Ge$_{6}$SiO$_{8}$ (P6$_{3}$mc); GGA-PBE (remark: doubtful: it includes the strain energy of another functional's geometry); formation energy from the elements -1.4 eV per atom